DFT results

formula & symmetry & system & functional & remark & smallest-magnitude principal value of the ¹³C hyperfine tensor [MHz] & ¹³C hyperfine principal value A$_2$ (intermediate in magnitude) [MHz] & ¹³C hyperfine tensor eigenvalue with the largest absolute value [MHz] & core contribution to A$_{iso}$(¹³C) [MHz] \\
\hline
diamond (C) & - & substitutional vanadium, charge 0, spin 1/2, about D2d symmetry, nucleus: C with 4 C at 1.53 to 1.55 Å, 3.92 Å from the atom with the most spin, mean of 4 alike & HSE06 hybrid DFT & - & -0.89 & -1.32 & -1.47 & 0.18 \\
BN & F-43m & C on B's site next to a vacancy of B, charge +1, spin 3/2, about Cs symmetry, nucleus: C with 4 N at 1.45 to 1.52 Å, part of the defect, 4.08 Å from the atom with the most spin & HSE06 hybrid DFT & - & -4.09 & -5.95 & -5.95 & 0.59 \\
4H-SiC & - & gallium–magnesium defect pair (Ga$_{Si}$–Mg$_{Si}$), 4H polytype, charge -1, spin 1, on the hexagonal site of Si and the quasi-cubic site of Si, about C1 symmetry, nucleus: C with 3 Si at 1.82 to 1.84 Å and 1 Mg at 2.10 Å, 3.33 Å from the atom with the most spin & HSE06 hybrid DFT & the ground state is unsure & 3.44 & 4.54 & 16.9 & -5.21 \\
baddeleyite (ZrO$_2$) & - & carbon–calcium defect pair (C$_{O}$–Ca$_{Zr}$), charge -1, spin 1/2, on the O site with 3 Zr at a mean 2.09 Å, about C1 symmetry, nucleus: C with 1 O at 1.44 Å and 2 Zr at 2.15 to 2.25 Å, part of the defect and with the most spin & HSE06 hybrid DFT & - & 10.2 & 18.1 & 198 & -70.3 \\
alpha-Al$_2$O$_3$ & R$\bar{3}$c, #167 & carbon–hafnium defect pair (C$_{O}$–Hf$_{Al}$), charge 0, spin 1/2, about C1 symmetry, nucleus: C with 3 Al at 1.91 to 2.01 Å and 1 Hf at 2.05 Å, part of the defect and with the most spin & HSE06 hybrid DFT & - & -13.2 & -14.2 & 181 & -73.2 \\